First-principles data

[r²SCAN+rVV10//rev-vdW-DF2] IrH(CO)2 on Ir(111) (remark: the same calculation in rev-vdW-DF2 missed its lab check): formation energy taking Ir(s), CH4(g), H2O(g) and H2(g) as the reference states = 2.57 eV
[ωB97X-D3(BJ)] gaseous PF2Cl, name: chlorodifluorophosphine: vibrational wavenumber in the harmonic approximation (mode 1 out of 6, lowest first) = 259 1/cm, vibrational wavenumber in the harmonic approximation (mode 2 out of 6, lowest first) = 303 1/cm, vibrational wavenumber in the harmonic approximation (mode 3 out of 6, lowest first) = 412 1/cm, vibrational wavenumber in the harmonic approximation (mode 4 out of 6, lowest first) = 554 1/cm, vibrational wavenumber in the harmonic approximation (mode 5 out of 6, lowest first) = 861 1/cm, vibrational wavenumber in the harmonic approximation (mode 6 out of 6, lowest first) = 876 1/cm
[transition-state theory on rev-vdW-DF2//r²SCAN+rVV10] OH-terminated amorphous Al2O3 (7.2 OH nm⁻²), butylamine adsorbed, cell footprint 1.11 nm² (remark: not checked against measurements; one patch of a glass that a learned potential made; the slab has a lower form): molecular desorption activation energy from the local Arrhenius slope at 250 °C = 1.43 eV, base-10 logarithm of the rate constant for desorption of the intact molecule in s⁻¹ at 150 °C = 1.2, base-10 logarithm of the rate constant for desorption of the intact molecule in s⁻¹ at 250 °C = 4.5, base-10 logarithm of the rate constant for desorption of the intact molecule in s⁻¹ at 350 °C = 6.7, base-10 logarithm of the rate constant for desorption of the intact molecule in s⁻¹ at 450 °C = 8.3
[HSE06 hybrid DFT] alpha-quartz SiO2 [P3221], interstitial O, net spin 0 μB at charge 0 and 1 μB at charge -1 (remark: a lower electronic state was found; such values missed their lab check): Franck–Condon relaxation energy in charge state 0 after a vertical transition from charge state -1 = 3.55 eV, Huang–Rhys factor in charge state 0, starting from the geometry of charge state -1 = 99, ħω_eff, charge state q = 0, along the 0/-1 configuration coordinate = 34 meV, ħω_eff, charge state q = -1, along the 0/-1 configuration coordinate = 51 meV
[HSE06 hybrid DFT] rutile SnO2 [P42/mnm], Ru on Sn's site, in its lowest form at each charge (remark: not checked against measurements): E(+/0) - E_VBM = 1.37 eV, pressure derivative of the (+1/0) level position above the valence-band maximum = 5 meV/GPa, pressure coefficient of the (+1/0) transition level relative to the conduction band, as depth below the CBM = 50 meV/GPa
[optB88-vdW//rev-vdW-DF2] reaction of Rh(CH3CH(CH2)CH3)(PF3)2* with H* to form Rh(PF3)2* and CH3CH(CH3)CH3* on Al/Rh-terminated RhAl(110) (remark: the same calculation in rev-vdW-DF2 missed its lab check): ETS − EIS, with the reactants adsorbed separately as the initial state = 0.34 eV
[PBEsol on rescaled r²SCAN geometries] cubic gold (Au) [Fm-3m], freestanding 1.19 nm thick membrane with (111) surface orientation, made, 5-atomic-layer film with current flowing along [10-1] at 300 K (remark: not checked against measurements): ballistic conductance per unit width for a Fermi level shift of -0.2 eV = 14.1 G₀/nm, ballistic conductance per unit width for a Fermi level shift of -0.1 eV = 14.2 G₀/nm, ballistic conductance per unit width for a Fermi level shift of +0.1 eV = 14.5 G₀/nm, ballistic conductance per unit width for a Fermi level shift of +0.2 eV = 14.7 G₀/nm
[rev-vdW-DF2] solid Co(C14H24N2)(C5H5) (C14H24N2 has SMILES C(C=NC1CCCCC1)=NC1CCCCC1), molecular crystal, SG P-1, 2 f.u./primitive cell: volumetric mass density = 1.364 g/cm3, wavenumber of the lowest-lying optical phonon at the Brillouin zone center = 26 1/cm
[transition-state theory on r²SCAN+rVV10] bare tungsten(110), reaction Hf(NEtMe)4 → Hf(NEtMe)3* + NEtMe* (Hf(NEtMe)4 = tetrakis(ethylmethylamido)hafnium) at a full inhibitor layer of ethanol (bound by EtOH → C2H5O* + ½ H2; 6.7 per nm²), surface cell area 1.48 nm², p = 10 Pa (remark: not checked against measurements; from a constrained structure, not a true saddle; the inhibitors move aside, over an unknown barrier; with estimated vibrations): base-10 logarithm of the Arrhenius A factor for reaction from the adsorbed precursor state in s⁻¹ at 250 °C = 9.6, log10(k/s⁻¹) from the adsorbed state at 250 °C = -44.6
[ωB97M-V//r²SCAN+rVV10] bare monoclinic HfO2(-111), reaction Hf(SCH3)4* + 4 H* (on O) → Hf vacancy holding 4 H + Hf(SCH3)4(g) at a top Hf atom (originally bonded to 6 O), 1.31 nm² cell (remark: not checked against measurements; a state may be metastable; the last uptake includes an O atom's return to its site): energy change on desorption of the etch product = 5.33 eV
[HSE06 ΔSCF on r²SCAN geometries] diamond-cubic Ge [Fd-3m], interstitial F, at the measured lattice, charge +1, atom: F with 2 Ge at 1.90 Å, part of the defect (remark: such values missed their lab check, which had only other elements; one k-point can split like atoms by about 0.3 eV): ΔEB(F 1s) relative to F_i (q = -1) = 3.99 eV
[r²SCAN on r²SCAN+rVV10 geometries] clean (100) surface of TiN, N atom (bonded to 2 C and Hf, and to Ti of the surface; N-C 1.46 Å, N-Hf 2.10 Å, N-surface Ti 2.39 Å) of intact adsorbed Hf(NMe2)4, coverage = 0.86/nm2: ground-state q_Bader(N) = -1.30 e